| Crystal | Symmetry | System | Method | Remark | Result |
|---|---|---|---|---|---|
| bare Ta(110) | - | surface Ta atom (bonded to 10 Ta, and to Ru of the adsorbate; 0.1 Å below the adsorbate-free surface's top heavy atom) beside reacted RuO4 (split into ORu (on Ta) and 3 × O (on Ta)), coverage 0.81 per nm² | RPBE ΔSCF on r2SCAN+rVV10 geometries | its lab check passed, but had no case like this; other products may be lower | Ta 4f7/2 BE (vs. EF, one-point calibration to experiment) 21.85 eV; Ta 4f7/2 core-level shift with respect to the substrate line 0.28 eV |
| TiSi2O6 (amorphous) | - | one He atom, at one cell's bottleneck, in a ring of 3 Ti, 3 Si and 6 O atoms, centred 2.24 Å from the nearest atom of the undisturbed glass, closest contact He to O 2.38 Å, at the transition state | r2SCAN+rVV10 | a learned potential made the glass | atoms-in-molecules (AIM) charge on helium -0.02 e; Δr_max of the host atoms 0.16 angstrom; energy cost of deforming the glass 0.05 eV |
| magnesium replacing aluminum paired with a vacancy of nitrogen at the 180-degree domain wall on (11-20) in wurtzite AlN | - | armchair IDB, q = +2, defect sites (0.333, 0.667, 0) and (-0.333, 0.333, 0) in the nonpolar reference cell, 1 complex per 107 Å² of boundary, IDB constrained to migrate as a flat plane | PBEsol on r2SCAN+rVV10 geometries | not checked against measurements | ΔE‡ for motion of the undefected domain wall, same area of wall 1.873 eV |
| S-doped rutile TiO2 (1 S replacing O in 16 formula units) | - | stress-free, space group Fmm2, the ideal rutile cell's axes a ≤ b, single domain at 0 K and fixed strain | DFT (LDA) | the same calculation in r2SCAN+rVV10 missed its lab check; the rutile cell can't hold a distortion that may lower it; the cell is polar, so this may be a frozen ferroelectric's response; undoped rutile TiO2 comes out much too soft | large-signal εr (E ∥ c, ±1 MV/cm) 268; c-axis induced polarization at E = 1 MV/cm 23.67 μC cm⁻²; stored energy density at 1 MV/cm along the c axis 10.01 J/cm³ |
| hexagonal VN | P-6m2 | osmium diffusing interstitially | PBEsol on r2SCAN geometries | not checked against measurements | migration energy in the (001) plane 1.60 eV; barrier to long-range 3D migration 1.60 eV; transition-state solution energy of Os, highest saddle, vs. elemental bulk Os 14.71 eV; energy cost of the true interstitial over the most stable form, where it replaces a host atom on its site 1.29 eV; diffusion barrier between interstitial sites, excluding paths that rest on a host atom's site 0.65 eV |
| a-InGaZnO (In:Ga:Zn = 2:1:3) | - | O atom (bonded to 2 In and 1 Zn at 1.88 to 2.09 Å), quenched sample no. 7, free of defects | r2SCAN with semicore states | such values missed their lab check; a learned potential made the glass | ¹⁷O QCC (C_Q) 4.34 MHz |
| hydrogen-terminated germanium (111) with one Ge-H bond per top-layer atom | - | etch step (*Ge)3GeH + N2O(g) → (*Ge)2GeH-O-*Ge + N2(g) (N2O inserting O into the Ge-Ge back bond), simulation cell of 1.25 nm² | r2SCAN+rVV10 | - | shorter of the two new Ge-O bond lengths in the product 1.77 angstrom; length of the new Ge-O bond in the product, longer of two 1.80 angstrom |
| zincblende InP | F-43m | gallium diffusing interstitially, path: the lowest for long-range travel, charge +3 | hybrid DFT (HSE06) | the same calculation in r2SCAN missed its lab check | lowest principal value of the elastic dipole difference, saddle point minus orientation-averaged ground state (positive = expansive) 1.0 eV; ΔP2 (ΔP1 ≤ ΔP2 ≤ ΔP3), principal values of the saddle-point elastic dipole minus the orientation-averaged ground-state dipole, positive = expansive 5.4 eV; largest principal value of the saddle-point elastic dipole tensor relative to the orientationally averaged ground-state dipole tensor (positive for lattice expansion) 6.1 eV |